crystal & symmetry & system & method & remark & result \\
\hline
GeSi₆C & R3m & (112̄0) face, 9.2 Å thick film & PBEsol & - & work function 4.9 eV \\
In2AlN3 & Cm & neutral In vacancy (site 2 of 4), 36-atom cell & r2SCAN & doubtful & largest spin moment on one atom 0.536 μB \\
Bi₃SbSTe₅ & Cm & Bi_{Te}⁰ center (site 2 of 5), supercell of 30 atoms & SCAN+rVV10 & doubtful & net spin moment of the cell 0.470 μB; largest spin moment on one atom 0.033 μB \\
LiCa₂TcH₆ & Fm3̄m & V_{H}⁰ center, 40-site supercell, all Δμ = 0 relative to the elemental phases & HSE06 & - & formation energy 1.8 eV \\